Simulation summary

Calculations on hexagonal BBeZr [P63/mmc, hexagonal] with DFT (r2SCAN) yield an E_form of -0.6 eV/atom.
With DFT (r2SCAN), we obtain for trigonal caesium hexafluorohafnate [P-3m1, trigonal] (remark: without LO-TO splitting) a highest-frequency Γ mode without LO–TO splitting of 581 cm^-1.
Calculations on orthorhombic CdI4Sn [Pmma, orthorhombic] with optB86b-vdW yield a net magnetic moment μ of 0.0 μB per atom.
With HSE06 with spin-orbit coupling where it matters, we obtain for ZnAl2Te4 [I-4] (carriers: electrons) a CBM effective mass of 0.42 m_0.